{"formula": "Ti2Fe2Rh2ZnAl", "sg": "No. 115", "xc": "PET-OMat-S (machine-learned potential)", "mean atomic volume [Å³/atom]": 13.3}
{"formula": "Hf2FeN", "sg": "No. 194", "case": "fixed Hf2GaN cell", "xc": "DFT-HSE06", "magnetization M [Bohr magnetons per atom]": 0.38}
{"formula": "AuGaSe2", "sg": "No. 72", "xc": "HSE06+D3", "theoretical E_gap [eV]": 1.57}
{"formula": "AuCu2Li", "sg": "No. 119", "xc": "DFT-PBEsol", "DOS within ~0.2 eV of EF [states/eV per atom]": 0.262, "average Fermi velocity [10⁵ m/s]": 9.773}